First-principles data

compound & case & theory & remark & result \\
\hline
freestanding (110)-oriented ZrO₂ thin film 8 cation layers thick, cut from the ferroelectric orthorhombic Pca2_1 phase & polar axis along c, each face with 1 × (2 N substituted for 3 O) per 37 Å² surface cell & HSE06 on r2SCAN+rVV10 geometries & this method missed its lab check; the k-mesh can miss a band edge & ionization energy from the bulk VBM averaged over both surfaces 6.58 eV \\
freestanding (001)-oriented HfO₂ thin film 4 cation layers thick, cut from the ferroelectric orthorhombic Pca2_1 phase & spontaneous polarization along c, positive termination takes up 1 OH⁻ and negative termination 1 H⁺, both per 26 Å² & one-shot HSE06 on r2SCAN+rVV10 orbitals and geometries & not checked against measurements; sensitive to the arrangement of H; the k-mesh can miss a band edge & ionization energy at the positive polar face 7.16 eV; ionization energy of the negative polar surface 7.18 eV; χ (P⁺ surface) 2.07 eV; electron affinity of the negative polar surface 2.09 eV; calculated VBM–CBM gap (counting any surface states) 5.09 eV \\
free-standing (100) slab of tetragonal (P42/nmc) Hf₀.₅Zr₀.₅O₂ with 8 cation layers & hkl for a 3.6 × 3.6 × 5.2 Å cell, Hf/Zr planes alternating, 1 × (O → NH) per face per 37 Å² & r2SCAN+rVV10 & not checked against measurements; the film left that phase as it relaxed, and what it became depends on the search; sensitive to the arrangement of H; the k-mesh can miss a band edge & ionisation energy (mean of both faces) 5.28 eV; average electron affinity (EA) of the top and bottom surfaces 1.56 eV; calculated VBM–CBM gap (counting any surface states) 3.72 eV \\